Calculated properties

With r2SCAN+rVV10, we obtain for orthorhombic BiVO4(010) with a Ta2N(10-10) overlayer a shortest film–substrate distance of 2.06 Å and a potential step due to the interface dipole of -0.72 eV.

Calculations on Fddd TiGe2(001) on P3221 SiO2(01-11) with r2SCAN+rVV10 (remark: this method failed a lab check: work of separation) yield an interfacial work of separation of 1.18 J/m².

With r2SCAN+rVV10, we obtain for P-3m1 Co2AlSi2(11-20) on P42/mnm MgF2(110) (remark: this method failed a lab check: work of separation) an interfacial work of separation of 0.64 J/m².

Calculations on V on SiGe(110) with r2SCAN yield an interfacial energy σ of 0.22 J/m².